{"compound": "tetragonal Nb4PS4", "space_group": "I4/mcm", "method": "r2SCAN", "calculated density [g cm⁻³]": 3.51, "cohesive energy E_c [eV per atom]": 5.61, "N(E_F) [per eV per atom]": 0.193}
{"compound": "monoclinic Co4SiP3", "space_group": "Pm", "method": "r2SCAN", "calculated density [g cm⁻³]": 6.57, "energy above the convex hull of competing phases [meV atom⁻¹]": -5, "cohesive energy E_c [eV per atom]": 4.73, "N(E_F) [per eV per atom]": 0.31}